Calculated properties

## SiO2(101) (α-cristobalite, 4.9 single SiOH/nm²), reaction O-H* + RuCp2 → O-Ru(C5H5)* + CpH (RuCp2 = bis(cyclopentadienyl)ruthenium), A = 1.63 nm² per cell
HSE06-D3(BJ)//r2SCAN+rVV10 results
remark: r2SCAN+rVV10 missed its lab check on barriers
activation barrier (from the adsorbed state): 2.08 eV
transition-state energy (relative to the separated reactants): 1.19 eV

## bare TiN(100), reaction C4H12NSi* → CH3* + C3H9NSi* at a full inhibitor layer of bis(dimethylamino)dimethylsilane (bound by SiMe2(NMe2)2 → SiC4H12N* + C2H6N*; 1.1 per nm²), 1.78 nm² cell
transition-state theory on r2SCAN+rVV10 results
remark: this method missed its lab check on layers' densities and losses; the products may lie far above their lowest places; with estimated vibrations
log10 of the reverse rate constant in s⁻¹ (250 °C): 10.4